PBE run on Co2ZrSi2 (space group I4/mmm), +3% uniaxial strain along [001] finished: density of states within about 0.2 eV of the Fermi level = 0.499 states/eV per atom, energy relative to the unstrained cell = 9.483 meV/atom, uniaxial stress, positive in tension = 7.590 GPa
r2SCAN run on TiTaC2 (space group P4/mmm) finished: density of states within about 0.2 eV of the Fermi level = 0.282 states/eV per atom, mean Fermi velocity = 7.268 10⁵ m/s
rSCAN run on Si2CGe (space group Cm, monoclinic), -1% (010) biaxial strain (remark: doubtful: the k-mesh, or the interpolation on it, may be too coarse) finished: density of states within about 0.2 eV of the Fermi level = 0.123 states/eV per atom
PBEsol run on TiAl2 (space group Cmmm) finished: density of states within about 0.2 eV of the Fermi level = 0.427 states/eV per atom
r2SCAN run on cobalt manganese phosphide CoMnP (space group P-62m, hexagonal), P-62m starting geometry finished: density of states within about 0.2 eV of the Fermi level = 0.385 states/eV per atom, spin polarisation near the Fermi level = -46.43 %, largest spin moment on one atom = 3.254 μB
LDA run on CaCu5-type Cu5Y, -0.5% (0001) biaxial strain (remark: doubtful: the average over energy may be far from the value at the Fermi level itself, and can even change the other way) finished: density of states within about 0.2 eV of the Fermi level = 0.540 states/eV per atom
PBE run on barium ruthenium tantalum oxide Ba2RuTaO6 (space group P4/mmm, tetragonal) finished: density of states within about 0.2 eV of the Fermi level = 0.290 states/eV per atom, spin polarisation near the Fermi level = -37.65 %, largest spin moment on one atom = 0.766 μB
optB88-vdW run on AgCu2Sn intermetallic (space group Amm2, orthorhombic) finished: density of states within about 0.2 eV of the Fermi level = 0.275 states/eV per atom
PBEsol run on Rh2PtNi intermetallic (space group P3m1, trigonal) finished: density of states within about 0.2 eV of the Fermi level = 1.925 states/eV per atom, mean Fermi velocity = 2.599 10⁵ m/s, spin polarisation near the Fermi level = -7.73 %, largest spin moment on one atom = 0.590 μB
WC run on chromium selenide CrSe2, 2D slab finished: density of states within about 0.2 eV of the Fermi level = 0.802 states/eV per atom, spin polarisation near the Fermi level = 85.89 %, largest spin moment on one atom = 2.369 μB
LDA run on manganese niobium selenide MnNbSe4 (space group P-6m2, hexagonal) finished: density of states within about 0.2 eV of the Fermi level = 0.848 states/eV per atom, spin polarisation near the Fermi level = 22.41 %, largest spin moment on one atom = 1.430 μB
rSCAN run on Cu3In intermetallic (space group Pm-3m, cubic) finished: density of states within about 0.2 eV of the Fermi level = 0.274 states/eV per atom, mean Fermi velocity = 12.25 10⁵ m/s